Calculated properties

Si(100)-(2×1):F with one F per dimer atom, etch step (*Si)SnF3 + *Si-F → *Si + *Si + SnF4(g) (SnF4 leaving, with a neighbour's F; once the site has reacted with 2 F2; Sn in place of the reacting Si atom), 1.18 nm² cell by r2SCAN+rVV10 (remark: may include the relief of strain in an etched pit) → zero-point correction to the reaction energy (to the separated products) -0.07 eV